Simulation summary

formula & space group & system & functional & remark & result \\
\hline
copper & Fm$\bar{3}$m & freestanding 0.54-nm-thick (100)-oriented thin film, 3 ML thick & PBEsol on rescaled r2SCAN geometries & this method missed its lab check on elements' work functions & work function 4.73 eV \\
bare Mo(110) & - & reaction Mo(NtBu)2(NMe2)2 → Mo(NtBu)2(NMe2)* + NMe2* (Mo(NtBu)2(NMe2)2 = bis(tert-butylimido)bis(dimethylamido)molybdenum) at a full inhibitor layer of 3-hexyne (bound by hexyne → C6H9* + ½ H2; 3.3 per nm²), 1.54 nm² cell, gas at 10 Pa & transition-state theory on rev-vdW-DF2//r2SCAN+rVV10 & not checked against measurements; from a constrained structure, not a true saddle; with estimated vibrations & log10 of the reaction probability per collision (250 °C) -43.0 \\
electron ionization of gaseous InH with loss of a neutral hydrogen atom to leave In⁺ + 2e⁻ & - & - & B2GP-PLYP-D3(BJ)//ωB97X-D3(BJ) & not checked against measurements & thermochemical threshold energy at 0 K 8.10 eV \\
cobalt metal & P6$_{3}$/mmc & freestanding 1.06-nm-thick (10$\bar{1}$0)-oriented thin film, 10-atomic-layer slab, Co termination on both sides, each cut 0.71 Å above the adjacent layer, 300 K, current ∥ [1$\bar{2}$10] & RPBE on rescaled PBEsol geometries & not checked against measurements & ballistic conductance per width (Fermi level shifted by -0.2 eV) 16.6 G₀/nm; ballistic conductance per width (Fermi level shifted by -0.1 eV) 16.4 G₀/nm; ballistic conductance per width (Fermi level shifted by +0.1 eV) 16.2 G₀/nm; ballistic conductance per width (Fermi level shifted by +0.2 eV) 17.1 G₀/nm \\
interstitial N at the coincidence interface of B20 CoSi(001) with Ta-terminated WC-type TaN(0001) & - & one solute atom per 1.54 nm², with TaN strained -0.5% and -1.5% to fit a 8:21 surface-cell match at 0° rotation & DFT (PBEsol) & the same calculation in r2SCAN missed its lab check; an idealized interface, with no sites tried inside the TaN; the interface was relaxed in a higher electronic state; the conductor would break within itself first & Rice-Wang change in the work of separation per solute atom (negative if embrittling) (solute on the TaN fracture surface) -1.61 eV \\
cleavage of adsorbed SiCl into coadsorbed Cl and Si on an Rh(211) surface with a preexisting Si coverage of 23.4 nm⁻² & - & surface cell area 1.07 nm² & harmonic transition-state theory on r2SCAN+rVV10//rev-vdW-DF2 & the same calculation in rev-vdW-DF2 missed its lab check on clean surfaces' barriers; the surface itself rearranges; the layer rearranges into a lower form than its reference; an adsorbed state may be short-lived; the layer has a lower arrangement that the search missed; the barrier may be far too high, as the path may not begin at the reactant's lowest pose; counts from the reactant's rearranged layer; the top may be too high, as its layer is in a higher form than the reactant's; only an estimate, as no saddle converged; the slab's lower magnetic state isn't used; may be too fast, as any rise to the separated fragments isn't counted & log10 of the forward rate constant in s⁻¹ (200 °C) 4.5; log10 of the forward rate constant in s⁻¹ (300 °C) 5.9; log10 of the forward rate constant in s⁻¹ (400 °C) 6.9 \\
α-quartz silicon(IV) oxide & - & $\mathrm{C_{Si}}$–$\mathrm{P_{Si}}$ center, charge 0, spin 1/2, about C1 symmetry, nucleus: P with 4 O at 1.45 to 1.58 Å, part of the defect, 4.01 Å from the atom with the most spin & PBEsol on HSE06 geometries & this charge is never the stable one & net spin on the atom (in its Voronoi cell) 0.000 electrons \\
Au & Fm-3m & Zn on Au's site at the intrinsic stacking fault on (111) & r2SCAN (VASP) & - & Bader charge of Zn (on the site nearest the fault plane) 0.7 e; shortest Zn-Au distance (on the site nearest the fault plane) 2.876 Å; displacement of Zn off its site (on the site nearest the fault plane) 0.01 Å; Bader charge of Zn (far from the fault) 0.7 e; shortest Zn-Au distance (far from the fault) 2.876 Å; displacement of Zn off its site (far from the fault) 0.00 Å \\
Si(100)-(2×1), with one H on each dimer atom & - & etch step H2O2(g) → H2O (near the surface, with no covalent bond to it) + O (on its neighbour Ge and a further Si), with the surface's Ge-Si parted (the first reaction of H2O2 near the Si-Ge back bond of (*Ge)(*Si)(*SiH)SiH; Ge in place of one of the site's Si neighbours), 1.18 nm² cell & RPBE//r2SCAN+rVV10 & not checked against measurements & adsorption energy before reaction (negative if bound) 0.13 eV; reaction energy (from the separated reactants to the product) -3.22 eV \\
SiCl2F2 adsorbed on Si-terminated tetragonal WSi2(112) & - & - & RPBE//rev-vdW-DF2 & the same calculation in rev-vdW-DF2 missed its lab check & adsorption energy (negative if bound) 0.18 eV; formation energy (against HF(g), SiH4(g), HCl(g) and H2(g)) -3.50 eV \\
gaseous CoCl2(tmeda) & - & name: dichloro(tetramethylethylenediamine)cobalt & r2SCAN-D4//ωB97X-D3(BJ) & not checked against measurements & vertical ionization energy 7.33 eV; adiabatic ionization energy 7.10 eV; vertical electron affinity 0.51 eV; adiabatic electron affinity 0.62 eV; anion vertical detachment energy 0.96 eV \\
the aqueous equilibrium [MoOF3(OH)(H2O)]⁻ + HF ⇌ [MoOF4(H2O)]⁻ + H2O & - & - & PBE0-D3(BJ)/SMD//B3LYP-D4 with no outer waters & not checked against measurements, and ωB97M-V/SMD's mean absolute error on binding constants is 8.1 log units & log10 of the equilibrium constant at 25 °C 6.3 \\
B31 rhodium monosilicide & - & geometry optimized at the r²SCAN level, axis convention b < a < c & DFT (PBEsol) & - & product ρλ of resistivity and mean free path (constant mean free path, along a) 105 ×10⁻¹⁶ Ω m²; product ρλ of resistivity and mean free path (constant mean free path, along b) 15.8 ×10⁻¹⁶ Ω m²; product ρλ of resistivity and mean free path (constant mean free path, along c) 31.0 ×10⁻¹⁶ Ω m²; product ρλ of resistivity and mean free path (constant mean free path, from the conductivity's mean over directions) 28.6 ×10⁻¹⁶ Ω m² \\
gas-phase reaction AsH2(vinyl) → AsH3 + C2H2 & - & - & transition-state theory on PBE0-D3(BJ) & not checked against measurements & log10 of the high-pressure rate constant in s⁻¹ (200 °C) -26.0; log10 of the high-pressure rate constant in s⁻¹ (300 °C) -19.1; log10 of the high-pressure rate constant in s⁻¹ (400 °C) -14.3 \\
gaseous Rh(O)H⁻ & - & doublet, anion of: hydridooxorhodium & ωB97X-D3(BJ) & a ground state's spin is unsure & harmonic wavenumber (mode 1 of 3 in ascending order) 554 cm-1; harmonic wavenumber (mode 2 of 3 in ascending order) 877 cm-1; harmonic wavenumber (mode 3 of 3 in ascending order) 1890 cm-1 \\
ZB Al$_{0.75}$Sc$_{0.25}$N containing 12.5% boron (cation basis) & - & fully relaxed, single Al$_{30}$Sc$_{12}$B$_{6}$N$_{48}$ SQS & r2SCAN+rVV10 & not checked against measurements & energy relative to the wurtzite phase 83.9 meV per formula unit \\
pair of neutral S and Bi atoms in vacuum & - & lowest-energy state found, zero impact parameter, as a function of c.m. collision energy & scalar-relativistic Hartree-Fock & not checked against measurements; lacks spin-orbit coupling, which matters here & distance of closest approach (at 1 eV) 1.985 Å; distance of closest approach (at 3 eV) 1.869 Å; distance of closest approach (at 10 eV) 1.673 Å; distance of closest approach (at 30 eV) 1.437 Å; distance of closest approach (at 100 eV) 1.132 Å \\
monoclinic zirconium oxide & - & $\mathrm{Mg_{Zr}}$–$\mathrm{Vac_{O}}$ center, defect charge 0, O site with CN = 3, host d(O–Zr) = 2.05–2.16 Å & r2SCAN meta-GGA & such values missed their lab check & initial-state O 1s binding-energy shift from the perfect crystal (one atom 5.2 Å from the defect's centre) 0.39 eV \\
β-Si$_{3}$N$_{4}$(0001) with a mixed termination of 6.0 NH$_{2}$ nm⁻² and 6.0 NH nm⁻² & - & etch step (*N)SnF3 + HF(g) + H2O(g) → *NH + H2O(g) + SnF4(g) (HF breaking the last Sn-N back bond, with H2O as the proton's relay; once the site has reacted with 2 HF; Sn in place of the reacting Si atom; the site also has a dative bond to *NH; the site also has a dative bond to *NH2), 1.50 nm² surface cell & HSE06-D3(BJ)//r2SCAN+rVV10 with a ωB97M-V cluster correction & r2SCAN+rVV10 missed its lab check on barriers; a higher saddle may lie on the way; the saddle covers only part of the step & activation barrier (from the adsorbed state) 1.33 eV; transition-state energy (relative to the separated reactants) 0.18 eV; reverse barrier (from the adsorbed products) 1.72 eV; overall barrier (largest rise from any state to a later one, desorption included) 3.00 eV \\
amorphous phase of In-Ga-Zn-O with 4:2:3 cation stoichiometry & - & O atom (bonded to 4 In; 2.63 Å from the defect) at an O vacancy (charge 0; the missing O was bonded to 3 In and 1 Zn; nearest metals In at 1.7 Å, In at 2.1 Å, Zn at 2.4 Å, In at 2.7 Å and Zn at 3.1 Å) & LAK on r2SCAN geometries & such values missed their lab check; a learned potential made the glass; it may ionize in a larger cell & quadrupole coupling C_Q of ¹⁷O -3.85 MHz \\
IrAl & Pm$\bar{3}$m & freestanding 0.64-nm-thick (110)-oriented thin film, thickness: 3 atomic layers, adsorbate: F (ordered, top side only), coverage: 7.9 atoms/nm² & r2SCAN meta-GGA & this method missed its lab check on elements' work functions & work function (mean of the top and bottom faces) 5.65 eV \\
gallium mononitride & P6$_{3}$mc & Zn_Ga at the (0001) I2 stacking fault, q = -1 & PBEsol on r2SCAN geometries & not checked against measurements & segregation energy (on the site nearest the fault plane, negative if bound, from the side of the polar fault on which the guest's energy is lower) 0.076 eV; segregation energy (on the lowest site near the fault, negative if bound, from the side of the polar fault on which the guest's energy is lower) 0.006 eV \\
SiH$_{3}$OCH(CH$_{2}$N(CH$_{3}$)$_{2}$)(CH$_{3}$) on Si-terminated NiSi$_{2}$(111) & - & - & rev-vdW-DF2 & this method missed its lab check on binding energies; some starts fell apart, so it may be short-lived & harmonic free energy of adsorption at 10 Pa (200 °C) 0.53 eV; harmonic free energy of adsorption at 10 Pa (300 °C) 0.81 eV; harmonic free energy of adsorption at 10 Pa (400 °C) 1.08 eV \\
elementary step IrF* → Ir* + F* on Ir(111) in the presence of 16.5 preadsorbed Si* per nm² & - & surface cell area 1.03 nm² & r2SCAN+rVV10//rev-vdW-DF2 & the same calculation in rev-vdW-DF2 missed its lab check on clean surfaces' barriers; the layer has a lower arrangement that the search missed; the barrier may be far too high, as the path may not begin at the reactant's lowest pose; the surface itself rearranges; counts from the reactant's rearranged layer; the top may be too high, as its layer is in a higher form than the reactant's; the layer is metastable & energy of the transition state less that on the clean surface, both relative to the gas -2.65 eV \\